First-principles data

Q: What does LDA give for the (101) face of ThCr2Si2-type LaCo2P2 (slab thickness = 7.1 Å)?
A: The magnetization M is 0.00 Bohr magnetons per atom.

Q: What does HSE06 give for Co3IrAl2Ga2 (Pmmm)?
A: The magnetization M is 0.36 Bohr magnetons per atom.